According to DFT-r2SCAN, RbBa2PaO5 [Immm] has a calculated bandgap of 3.3 eV.
According to r2SCAN+rVV10, Ba2AlSnS5 [Cmc2_1] has a calculated bandgap of 0.0 eV.